Simulation summary

r2SCAN+rVV10//rev-vdW-DF2 gives the reaction CH3OH* → CH2OH* + H* on Mo(110) precovered with 1.7 PhEt per nm² (1.75 nm² cell, PhEt: ethylbenzene) (remark: the same calculation in rev-vdW-DF2 missed its lab check on clean surfaces' barriers; the search may have missed a lower arrangement of the layer; any barrier to entering the layer is left out) an energy of the activated complex relative to the reactant in the gas phase of -0.08 eV.
RPBE//rev-vdW-DF2 predicts that the reaction SiH3Cl* → SiH2Cl* + H* on Si-terminated hexagonal MoSi2(10-11) (remark: the saddle is mainly another motion than the bond's breaking; further bonds break past the saddle) has an energy of the activated complex relative to the reactant in the gas phase of 0.51 eV.
RPBE//rev-vdW-DF2 gives the reaction CO* → C* + O* on Al-terminated θ-CuAl2(001) precovered with 10.9 O per nm² (1.46 nm² cell) (remark: the layer has a lower arrangement that the search missed; the saddle has no imaginary mode on a rigid slab; the surface itself rearranges; the layer rearranges into a higher form than its reference, and a lower one may exist; may include a further rebuilding of the surface; any barrier to entering the layer is left out; the saddle is mainly another motion than the bond's breaking) an energy of the activated complex relative to the reactant in the gas phase of 0.44 eV.
rev-vdW-DF2 gives the reaction Ru(dmbd)(CO)3* → Ru(CH3C(CH)C(CH2)CH3)(CO)3* + H* on Ru(0001) precovered with 0.6 dmbd per nm² (1.59 nm² cell, dmbd: 2,3-dimethylbutadiene) (remark: this method missed its lab check on clean surfaces' barriers; DFT didn't follow the whole path) an energy of the activated complex relative to the reactant in the gas phase of -3.72 eV and a change in apparent activation energy relative to the clean surface, both measured from the gas phase of -0.23 eV.
RPBE//rev-vdW-DF2 predicts that the reaction SiBr3CH3* → SiBr2CH3* + Br* on W(110) has an energy of the activated complex relative to the reactant in the gas phase of 0.50 eV.
optB88-vdW//rev-vdW-DF2 gives the reaction Ir(acac)3* → Ir(CH3C(O)CC(CH3)O)(acac)2* + H* on Ir(111) precovered with 3.7 NH per nm² (1.61 nm² cell, acac: acetylacetonate) (remark: the same calculation in rev-vdW-DF2 missed its lab check on clean surfaces' barriers; the layer rearranges into a higher form than its reference, and a lower one may exist; the search may have missed a lower arrangement of the layer; any barrier to entering the layer is left out) an energy of the activated complex relative to the reactant in the gas phase of -0.55 eV.
rev-vdW-DF2 gives the reaction AlH3(N(CH3)3)* → AlH3* + N(CH3)3* on Al/Sc-terminated Al3Sc(111) precovered with 10.3 Sc per nm² (1.16 nm² cell) (remark: this method missed its lab check on clean surfaces' barriers; further bonds break past the saddle) an energy of the activated complex relative to the reactant in the gas phase of -2.17 eV.
RPBE//rev-vdW-DF2 predicts that the reaction Ni(CO)4* → Ni(CO)3* + CO* on Al/Ni-terminated NiAl(110) precovered with 6.4 CO per nm² (0.94 nm² cell) (remark: any barrier to entering the layer is left out) has an energy of the activated complex relative to the reactant in the gas phase of 2.09 eV.
optB88-vdW//rev-vdW-DF2 gives CH3OH* → CH2OH* + H* on Rh(111) precovered with 3.0 CH2CHCH2/nm² (1.01 nm² cell) (remark: the same calculation in rev-vdW-DF2 missed its lab check on clean surfaces' barriers; any barrier to entering the layer is left out) an energy of the activated complex relative to the reactant in the gas phase of 0.27 eV.
RPBE//rev-vdW-DF2 gives the reaction CO2* → CO* + O* on Ni-terminated δ-Ni2Si(100) (axes b < a < c) an energy of the activated complex relative to the reactant in the gas phase of 0.81 eV.
RPBE//rev-vdW-DF2 predicts that cleavage of chlorine from surface-bound SiCl3F, with SiCl2F and Cl both staying adsorbed, on NiSi2(111) terminated by silicon has an energy of the activated complex relative to the reactant in the gas phase of 1.24 eV.
RPBE//rev-vdW-DF2 gives the elementary step Al(CH3)2I* → Al(CH3)I* + CH3* on Al-terminated γ-phase TiAl(110) (remark: a reactant or product has no intact minimum) an energy of the activated complex relative to the reactant in the gas phase of -0.52 eV.
RPBE//rev-vdW-DF2 predicts that SiI3N(C(CH3)(NCH3))(CH3)* → SiI2N(C(CH3)(NCH3))(CH3)* + I* on Si-terminated RhSi(011) (MnP-type, b < a < c) has an energy of the activated complex relative to the reactant in the gas phase of 0.53 eV.
RPBE//rev-vdW-DF2 predicts that the reaction SiBrCl3* → SiBrCl2* + Cl* on Si-terminated C49-TiSi2(021) (axes a < c < b) has an energy of the activated complex relative to the reactant in the gas phase of 1.18 eV.
optB88-vdW//rev-vdW-DF2 gives the loss of one I atom from adsorbed SiH2I2 to the Cu(111) surface, leaving SiH2I* and I* (remark: the same calculation in rev-vdW-DF2 missed its lab check; it probably has a faster way to split) an energy of the activated complex relative to the reactant in the gas phase of -2.04 eV.
RPBE//rev-vdW-DF2 predicts that the reaction Ru(acac)3* → Ru(CH3C(O)CC(CH3)O)(acac)2* + H* on Al-terminated RuAl(100) precovered with 1.2 acac per nm² (1.61 nm² cell, acac: acetylacetonate) (remark: the barrier may be too high, as the path starts above the reactants' lowest state; any barrier to entering the layer is left out) has an energy of the activated complex relative to the reactant in the gas phase of 2.34 eV.
optB88-vdW//rev-vdW-DF2 gives Cl scission step SiCl3OC(CH3)(CHC(CH3)(O))* → SiCl2OC(CH3)(CHC(CH3)(O))* + Cl* on the Co/Si termination of CoSi(100) (remark: the same calculation in rev-vdW-DF2 missed its lab check) an energy of the activated complex relative to the reactant in the gas phase of -1.53 eV.
RPBE//rev-vdW-DF2 predicts that cleavage of chlorine from surface-bound SiCl3N(CH3)2, with SiCl2N(CH3)2 and Cl both staying adsorbed, on CoSi2(111) terminated by silicon has an energy of the activated complex relative to the reactant in the gas phase of 1.69 eV.
r2SCAN+rVV10//rev-vdW-DF2 predicts that the reaction AlH(CH3)2* → Al(CH3)2* + H* on Al/Ir-terminated IrAl(110) (remark: the same calculation in rev-vdW-DF2 missed its lab check; it probably has a faster way to split) has an energy of the activated complex relative to the reactant in the gas phase of -2.89 eV.
RPBE//rev-vdW-DF2 predicts that Ni(PF3)4* → Ni(PF3)3* + PF3* on Ni/Si-terminated NiSi(111) has an energy of the activated complex relative to the reactant in the gas phase of 1.81 eV.